Computed values

* a free-standing (110) film of 4 cation layers cut from tetragonal (P42/nmc) HfO2, indexed on a 3.6 × 3.6 × 5.2 Å cell, with 2 × (O replaced by 2 F) on each face per 26 Å² cell: r²SCAN on r²SCAN+rVV10 geometries (remark: not checked against measurements) parent-crystal ΔE vs. bulk monoclinic (P21/c) 147.5 meV per cation
* nonpolar o-phase (Pbcn) ZrO2 (001) film with 4 layers of metal ions and vacuum on both sides, indexed on a 5.0 × 5.6 × 5.2 Å cell, bare: PBEsol on r²SCAN+rVV10 geometries (remark: not checked against measurements) parent-crystal ΔE vs. bulk monoclinic (P21/c) 159.5 meV per cation
* a free-standing (010) film of 4 cation layers cut from polar orthorhombic (Pca21) Hf0.5Zr0.5O2, polar axis c, Hf and Zr in alternate planes, with 2 × (O replaced by 2 F) on each face per 27 Å² cell: LDA on r²SCAN+rVV10 geometries (remark: not checked against measurements) parent-crystal ΔE vs. bulk monoclinic (P21/c) 43.3 meV per cation